r²SCAN+rVV10 run on monoclinic C12H20CoN2O12 in C2/m, No. 12 finished: wavenumber of the lowest-lying optical phonon at the Brillouin zone centre (negative if imaginary) = -295.5 cm^-1
PET-OMat-S (machine-learned potential) run on rhombohedral Zr2Ta3Cr in R-3m, No. 166 finished: wavenumber of the lowest-lying optical phonon at the Brillouin zone centre (negative if imaginary) = 88.76 cm^-1
MACE-MPA-0 (machine-learned potential) run on tetragonal ZrAg5 in P4/mmm, No. 123 finished: wavenumber of the lowest-lying optical phonon at the Brillouin zone centre (negative if imaginary) = 55.42 cm^-1
SevenNet-l3i5 (machine-learned potential) run on cubic TaAgCu4 in F-43m, No. 216 finished: wavenumber of the lowest-lying optical phonon at the Brillouin zone centre (negative if imaginary) = 77.53 cm^-1
rigid-ion Morse (force field) run on LiScO2 in R-3m finished: wavenumber of the lowest-lying optical phonon at the Brillouin zone centre (negative if imaginary) = -98.02 cm^-1
PET-OMAD-S+D3(BJ) (machine-learned potential) run on tetragonal xenon(IV) fluoride (XeF4) in I4/m, No. 87 finished: wavenumber of the lowest-lying optical phonon at the Brillouin zone centre (negative if imaginary) = 114.8 cm^-1
rev-vdW-DF2 run on trigonal Hf2TeSe6 in P-31m, No. 162 finished: wavenumber of the lowest-lying optical phonon at the Brillouin zone centre (negative if imaginary) = 38.48 cm^-1
PET-MAD-S 1.6 (machine-learned potential) run on hexagonal BaBi in P-6m2, No. 187 (remark: doubtful) finished: wavenumber of the lowest-lying optical phonon at the Brillouin zone centre (negative if imaginary) = 49.63 cm^-1
MACE-MPA-0 (machine-learned potential) run on IrPt3Cu2Al3 in Pmm2 finished: wavenumber of the lowest-lying optical phonon at the Brillouin zone centre (negative if imaginary) = -139.9 cm^-1
WC run on CsK2Au3Sb2 in R-3m finished: wavenumber of the lowest-lying optical phonon at the Brillouin zone centre (negative if imaginary) = 35.93 cm^-1
PET-OMat-S (machine-learned potential) run on tetragonal Co8Ge in I4/mmm, No. 139 finished: wavenumber of the lowest-lying optical phonon at the Brillouin zone centre (negative if imaginary) = 143.2 cm^-1
DFT (PBEsol) run on orthorhombic WMoIrRh in Pmmm, No. 47 finished: wavenumber of the lowest-lying optical phonon at the Brillouin zone centre (negative if imaginary) = 120.1 cm^-1
PET-OMAD-S (machine-learned potential) run on tetragonal CaPdIn6 in P4/mmm, No. 123 finished: wavenumber of the lowest-lying optical phonon at the Brillouin zone centre (negative if imaginary) = 33.90 cm^-1
DFT (PBEsol) run on orthorhombic Au2Cu3NiBi2 in Amm2, No. 38 finished: wavenumber of the lowest-lying optical phonon at the Brillouin zone centre (negative if imaginary) = 22.47 cm^-1
PET-OMat-S (machine-learned potential) run on rhombohedral W4SO7 in R3, No. 146 finished: wavenumber of the lowest-lying optical phonon at the Brillouin zone centre (negative if imaginary) = 110.0 cm^-1
DFT (PBEsol) run on CuBGeS4 in I-4 finished: wavenumber of the lowest-lying optical phonon at the Brillouin zone centre (negative if imaginary) = 112.0 cm^-1, one-third of the trace of the high-frequency dielectric tensor = 8.672, directionally averaged long-wavelength refractive index = 2.945